Simulation summary

TaPd₃ intermetallic (P2₁/m, #11), Cu_Pd center (site 4 of 4), on 1 of 24 sublattice sites by WC → mean density of states in a window of roughly ±0.4 eV centred on EF 0.450 states/eV per atom
Au₄In₃Sn₃ intermetallic (P3m1, #156), Ag_Au center (site 1 of 4), on 1 of 12 sublattice sites by r²SCAN → mean density of states in a window of roughly ±0.4 eV centred on EF 0.349 states/eV per atom